DFT results

| crystal | space group | system | theory | remark | result |
|---|---|---|---|---|---|
| Ti₄GaC₂As | #187 | Nb replacing Ti (NbTi) (site 2 of 2), 1 in every 16 substituted | hybrid DFT (HSE06) | - | density of states within about 0.4 eV of the Fermi level 0.357 states/eV per atom |
| MnCo₃Ga₂ | #164 | neutral Co vacancy (VCo) (next to 5 Ga and 3 Mn), 36-atom host supercell | SOGGA | - | density of states within about 0.4 eV of the Fermi level 0.750 states/eV per atom; spin polarisation near the Fermi level 26.74 %; net spin moment of the cell 25.93 μB; largest spin moment on one atom 3.001 μB |
| Co₅B₂Si | #69 | - | hybrid DFT (HSE06) | doubtful: the cells may be in different spin or electronic states, so their differences needn't come from the stated change | density of states within about 0.4 eV of the Fermi level 0.204 states/eV per atom; spin polarisation near the Fermi level -10.73 %; largest spin moment on one atom 1.551 μB |
| TaPtSSe₃ | #156 | neutral Se antisite on the S site (SeS), 24-atom host supercell | HSE06+D3(BJ) | - | density of states within about 0.4 eV of the Fermi level 0.238 states/eV per atom |